First-principles data

Q: What does r2SCAN meta-GGA give for PtSiSb (Pbca)?
A: The electron effective mass me* along the a direction is 0.39 m_0, the electron mass parallel to the b-axis is 0.71 m_0 and the electron effective mass along [001] is 1.5 m_0.

Q: What does r2SCAN meta-GGA give for NaAs (P212121)?
A: The electron effective mass me* along the a direction is 0.22 m_0, the electron effective mass along [001] is 0.47 m_0 and the electron mass parallel to the b-axis is 0.98 m_0.

Q: What does r2SCAN+U give for LuMnF5 (C2/c)?
A: The conduction-band effective mass at 4° from the c axis is 0.57 m_0, the electron mass parallel to the b-axis is 0.58 m_0 and the effective mass of electrons at an angle of 4° to the normal of the (100) plane is 0.65 m_0.

Task: estimate the r2SCAN+rVV10 result for CdInICl2 (P21/m).
Answer: electron mass parallel to the b-axis 0.45 m_0, electron effective mass me* along the a direction 1.1 m_0 and electron effective mass perpendicular to the ab plane 2.5 m_0

Task: estimate the r2SCAN meta-GGA result for K4Ac3PuO8 (R-3m).
Answer: me* in the ab plane 3.9 m_0 and electron effective mass along [001] 5.8 m_0

Q: What does r2SCAN+U+rVV10 give for Li2MnUCl8 (P2/m)?
A: The electron mass parallel to the b-axis is 6.9 m_0.

Q: What does r2SCAN+rVV10 give for Li3CeSc2Te6 (C2/m)?
A: The electron mass parallel to the b-axis is 0.58 m_0, the me* (⊥ bc) is 0.58 m_0 and the electron effective mass along [001] is 0.73 m_0.

Task: estimate the r2SCAN meta-GGA result for Sm2O2(CO3) (Cmcm).
Answer: electron effective mass me* along the a direction 0.77 m_0, electron mass parallel to the b-axis 0.82 m_0 and electron effective mass along [001] 2.5 m_0

Q: What does r2SCAN+U give for Mo3O4(PO4)3 (P-1)?
A: The electron effective mass me* at 14° to [10−1] is 28 m_0.

Task: estimate the r2SCAN+rVV10 result for Ag2TeO3 (C2/m).
Answer: electron effective mass me* at 7° to [101] 0.72 m_0, me* at 24° from a 1.1 m_0 and electron mass parallel to the b-axis 1.6 m_0

Q: What does r2SCAN+rVV10 give for Tl3Ba2US6 (C2/m)?
A: The electron effective mass me* along the a direction is 1.7 m_0.

Task: estimate the r2SCAN meta-GGA result for Tl3BiF6 (C2/m).
Answer: effective mass of electrons at an angle of 4° to the normal of the (100) plane 0.59 m_0, electron mass parallel to the b-axis 0.82 m_0 and conduction-band effective mass at 4° from the c axis 1.2 m_0

Q: What does r2SCAN meta-GGA give for CsSbBrF3 (P-1)?
A: The me* at 12° from a is 0.71 m_0, the effective electron mass at 18° to the b* axis is 1.2 m_0 and the electron effective mass at 12° from c* is 3.5 m_0.

Q: What does r2SCAN meta-GGA give for Eu2GeS4 (P21/m)?
A: The electron mass parallel to the b-axis is 0.50 m_0, the electron effective mass me* at 9° to [10−1] is 0.56 m_0 and the electron effective mass me* at 2° to [101] is 0.97 m_0.

Q: What does r2SCAN+rVV10 give for C9H8N2O (P21)?
A: The electron effective mass me* at 20° to [10−1] is 3.8 m_0, the electron mass parallel to the b-axis is 5.5 m_0 and the electron effective mass me* at 13° to [101] is 13 m_0.

Q: What does r2SCAN meta-GGA give for Mg2CdO2(SO4) (P-1)?
A: The electron effective mass me* at 18° to [110] is 0.43 m_0, the electron effective mass me* at 19° to [01−1] is 0.49 m_0 and the electron effective mass me* at 12° to [1−1−1] is 0.55 m_0.

Task: estimate the r2SCAN+U result for MnTi3V2(PO4)6 (R3).
Answer: me* in the ab plane 29 m_0 and electron effective mass along [001] 7.0 m_0

Task: estimate the r2SCAN+rVV10 result for K3Se2S (P-62m).
Answer: me* in the ab plane 2.8 m_0 and electron effective mass along [001] 0.14 m_0

Task: estimate the r2SCAN meta-GGA result for LiLaBe2H8 (P-3).
Answer: me* in the ab plane 1.3 m_0 and electron effective mass along [001] 3.3 m_0

Q: What does r2SCAN+U give for K8Co3O8 (C2/m)?
A: The electron mass parallel to the b-axis is 16 m_0.

Task: estimate the r2SCAN+U result for LiCoInF6 (P42nm).
Answer: me* in the ab plane 0.61 m_0 and electron effective mass along [001] 0.58 m_0

Q: What does r2SCAN+rVV10 give for C14H13N3O8 (P-1)?
A: The electron effective mass me* along the a direction is 2.0 m_0.

Q: What does r2SCAN meta-GGA give for ZnGeTeO6 (P312)?
A: The me* in the ab plane is 0.28 m_0 and the electron effective mass along [001] is 0.33 m_0.

Q: What does r2SCAN meta-GGA give for La2NHTe (I-4m2)?
A: The me* in the ab plane is 0.51 m_0 and the electron effective mass along [001] is 0.76 m_0.

Q: What does r2SCAN+rVV10 give for C26H18N6O12 (P-1)?
A: The me* at 3° from a is 4.7 m_0 and the effective electron mass at 8° to the b* axis is 29 m_0.

Q: What does r2SCAN meta-GGA give for Ca2(CN2)F2 (P-3m1)?
A: The me* in the ab plane is 0.53 m_0 and the electron effective mass along [001] is 1.4 m_0.

Q: What does r2SCAN meta-GGA give for Y2HfO5 (Cmcm)?
A: The electron effective mass along [001] is 0.52 m_0, the electron mass parallel to the b-axis is 0.52 m_0 and the electron effective mass me* along the a direction is 0.59 m_0.

Q: What does r2SCAN+U give for MgMn4Si8O22 (P1)?
A: The conduction-band effective mass at 2° from the c axis is 4.8 m_0 and the electron effective mass me* at 19° to [110] is 19 m_0.

Task: estimate the r2SCAN+rVV10 result for Ca3Pm2UAs6 (C2/m).
Answer: electron mass parallel to the b-axis 9.8 m_0, me* at 6° from a 12 m_0 and electron effective mass at 6° from c* 15 m_0

Task: estimate the r2SCAN meta-GGA result for IrSbS (Pbca).
Answer: electron effective mass me* along the a direction 0.54 m_0, electron mass parallel to the b-axis 0.78 m_0 and electron effective mass along [001] 0.86 m_0

Task: estimate the r2SCAN meta-GGA result for Mg2ScPaN4 (P2/m).
Answer: electron mass parallel to the b-axis 0.70 m_0, electron effective mass at 7° from c* 1.5 m_0 and me* at 7° from a 7.7 m_0

Q: What does r2SCAN+rVV10 give for C13H17N3O4 (P-1)?
A: The conduction-band effective mass at 6° to the b direction is 28 m_0.